Ba1 Ge1 H1 In1 (P3m1), (112̄0) slab by r2SCAN+rVV10 → surface energy γ 0.9 J/m2
alpha-Zr₂N₂S, (011̄1) slab by r2SCAN+rVV10 → surface energy γ 1.3 J/m2
Hf8 N9 (R3̄m), (0001) slab by r2SCAN → surface energy γ 0.2 J/m2
Cu1 Ga1 Pt2 (P4/mmm), (101) slab by r2SCAN → surface energy γ 1.5 J/m2
Pt5AuSn2 (I4mm), (001) surface by r2SCAN → surface energy γ 1.1 J/m2
Rh2 Si1 (Pnma), (010) slab by r2SCAN → surface energy γ 2.2 J/m2
rock-salt zirconium monoxide (Fm3̄m), (111) slab by PBE → surface energy γ 0.4 J/m2
Al3 Au1 Ir5 Zr1 (I4/mmm), (001) slab, alt. termination by r2SCAN → surface energy γ 1.9 J/m2
Zr2TaNb (Immm), (112) surface by r2SCAN+rVV10 → surface energy γ 1.9 J/m2
behierite (tantalum borate), (101) slab by r2SCAN → surface energy γ 1.0 J/m2
Cd1 Cu2 I4 (C2/m), (001) slab by optB86b-vdW → surface energy γ 0.1 J/m2
Ti4Sb2H (I4/mmm), (001) surface by r2SCAN+rVV10 → surface energy γ 1.1 J/m2